{"compound": "tetragonal KCaO8", "space_group": "No. 120", "system": "compare: mixture", "method": "RPBE against the same mixture", "energy in RPBE above the mixture of its competing phases [meV per atom]": 84}
{"compound": "orthorhombic CuLiSi", "space_group": "No. 69", "method": "r2SCAN", "magnetic moment [μB per atom]": 0.00}
{"compound": "tetragonal NbGeSb", "space_group": "No. 129", "method": "HSE06", "calculated band gap [eV]": 0.00}
{"compound": "hexagonal Pd3Hf5", "space_group": "No. 193", "method": "r2SCAN", "formation energy [eV per atom]": -0.44}
{"compound": "hexagonal Cs2Se", "space_group": "No. 194", "method": "HSE06", "calculated least direct gap [eV]": 2.96}
{"compound": "trigonal ZrLiSe2Cl", "space_group": "No. 164", "method": "r2SCAN+rVV10", "magnetic moment [μB per atom]": 0.00}
{"compound": "NaAu", "space_group": "P63/mmc", "method": "r2SCAN", "formation energy [eV per atom]": -0.35}
{"compound": "monoclinic V2Ti2LiO6", "space_group": "No. 12", "system": "element: Li", "method": "derived from the filling of voids (a learned potential's choice of filling)", "capacity on filling it with Li [mAh/g]": 87}
{"compound": "orthorhombic SnAu2BaSe4", "space_group": "No. 23", "method": "r2SCAN+rVV10", "magnetic moment [μB per atom]": 0.00}
{"compound": "monoclinic TcNiF6", "space_group": "No. 14", "method": "r2SCAN+U", "lead of parallel spins with both orders on one structure [meV per magnetic atom]": -21.4, "change of the lead of parallel spins for each 1% more volume [meV per magnetic atom]": 1.92, "size of the moments with parallel spins over that in the opposed order": 1.02, "excess volume of parallel spins over the opposed order [%]": 1.71, "size of the change in the lead of parallel spins for 1% more volume [meV per magnetic atom]": 1.92, "size of the change of volume that would bring the two orders level [%]": 9.9}
{"compound": "LiNbO3-type InFeO3", "method": "r2SCAN", "largest atomic moment [μB]": 3.79, "magnetisation [T]": 0.00, "lead of parallel spins over the best other order [meV per magnetic atom]": -223}
{"compound": "triclinic Fe3Ca2O8", "space_group": "No. 2", "method": "r2SCAN+U", "formation energy [eV per atom]": -2.00}
{"compound": "AlPO4", "space_group": "C2/m", "system": "no spin", "method": "r2SCAN", "formation energy [eV per atom]": -2.83, "measured": "AlPO4 (α, berlinite): formation enthalpy = -1733.8 kJ/mol (298.15 K)"}
{"compound": "CrAsO4", "space_group": "I41md", "method": "PBE0", "formation energy [eV per atom]": -1.69, "measured": "CrAsO4 (phase not stated): formation enthalpy = -1062.1 kJ/mol (298.15 K)"}
{"compound": "orthorhombic PdNaKS2", "space_group": "No. 59", "method": "r2SCAN+rVV10", "magnetic moment [μB per atom]": 0.00}
{"compound": "triclinic VRbSe2", "space_group": "No. 2", "method": "r2SCAN+rVV10", "formation energy [eV per atom]": -1.14}
{"compound": "orthorhombic GaLiTe2", "space_group": "No. 33", "method": "r2SCAN+D4", "formation energy [eV per atom]": -0.72}
{"compound": "TlBi2Br7", "space_group": "P-1", "method": "HSEsol", "calculated band gap [eV]": 3.37}
{"compound": "monoclinic V2BeO4", "space_group": "No. 14", "method": "r2SCAN+U", "largest atomic moment [μB]": 1.58, "magnetisation [T]": 0.71, "lead of parallel spins over the best other order [meV per magnetic atom]": 1}
{"compound": "Ni2O2(OH)", "space_group": "C2/m", "method": "r2SCAN+U", "formation energy [eV per atom]": -1.11}
{"compound": "monoclinic CaCs2P2O7", "space_group": "No. 8", "method": "HSE06", "calculated band gap [eV]": 6.82}
{"compound": "tetragonal AlIn2Br6", "space_group": "No. 81", "method": "r2SCAN+rVV10", "magnetic moment [μB per atom]": 0.00}
{"compound": "monoclinic MnSbS", "space_group": "No. 14", "method": "PBE", "magnetic moment [μB per atom]": 0.00}
{"compound": "tetragonal BiLu2O4Br", "space_group": "No. 99", "method": "r2SCANh", "volume [Å³ per atom]": 16.7}